DFT results

crystal	space group	system	functional	remark	result
ScNbSi	P4/nmm, No. 129	-	revTPSS	the magnetic order is undecided	magnetic moment 0.03 μB per atom
Y9In3O2	P-3m1	-	DFT-r2SCAN	the magnetic order is undecided	magnetic moment 0.23 μB per atom
Pt7Sn8TcS8	P1, triclinic	-	DFT-r2SCAN	-	largest atomic moment 1.69 μB; magnetisation 0.00 T; lead of parallel spins over the best other order -24 meV per magnetic atom
BaHf$_7$IrO$_{16}$	P1, No. 1	-	r²SCAN0	-	computed band gap 3.80 eV
Cu$_2$CdGeTe$_2$S$_2$	C2, No. 5	-	DFT-r2SCAN	-	bulk modulus 62 GPa
MnFe6Ga6	Immm	-	DFT-r2SCAN	-	largest atomic moment 3.86 μB; magnetisation 1.11 T; size of the spin polarisation at Fermi level 37 %; lead of parallel spins over the best other order 54 meV per magnetic atom
ordered In$_{0.5}$Al$_{0.5}$O	Pbca, No. 61	-	DFT-HSE06	-	volume 15.5 Å³ per atom
Zn3Al2Se6	R3	-	DFT-HSE06	-	computed band gap 2.79 eV
InOF	Fddd, No. 70	-	DFT-HSE06	-	complexity factor of the electrons in HSE06 1; electron mass in HSE06, in the lightest direction 0.28 mₑ; electron mass in HSE06, in the heaviest direction 0.29 mₑ; assured complexity factor of the electrons in HSE06 1; assured density-of-states mass of the electrons in HSE06 0.28 mₑ; least vertical distance from the electrons' band to the next, near its edge, in HSE06, up to 5 eV 4.73 eV
YZr3N4	Pm-3m	(100) surface	DFT-r2SCAN	-	adsorption energy of O by r2SCAN -1.708 eV
PtAg$_6$	R$\bar{3}$m, No. 166	compare: mixture	RPBE against the same mixture relaxed again	-	energy in RPBE above the mixture of its competing phases 44 meV per atom
(12$\bar{3}$2) Bi$_3$OTe$_3$ surface	P6$_3$/m, No. 176	-	r²SCAN+rVV10	-	surface energy 0.38 J/m²
GaAlAsP	R3m	-	DFT-HSE06	-	computed least direct gap 2.07 eV; computed band gap with spin-orbit coupling 1.98 eV; density 3.88 g/cm³; energy above competing phases 34 meV/atom
Sc$_3$NiSi$_2$	Pnma, No. 62	-	DFT-r2SCAN	-	elongation of the equilibrium shape 1.1; flatness of the equilibrium shape 1.15; share of the equilibrium shape on its main form of face 35 %; mean surface energy of the equilibrium shape 1.47 J/m²; formation energy of a 5 nm particle -0.586 eV per atom; sphericity of the equilibrium shape 0.93
LaMnO(AsO$_4$)	P$\bar{1}$, No. 2	-	DFT-r2SCAN	-	largest atomic moment 3.88 μB; magnetisation 0.00 T; lead of parallel spins over the best other order -19 meV per magnetic atom
inverse spinel Mg$_2$TiO$_4$	Imma, No. 74	-	DD-RSH-CAM	-	computed excess of the least direct gap over the band gap by DD-RSH-CAM 0.06 eV